Crystal	Space group	Theory	Enthalpy of formation [eV per atom]
Al$_5$Pt$_6$Mn	C2/m, No. 12	r2SCAN	-1.0
Ti5Zn2Al	I4/mmm	r2SCAN	-0.3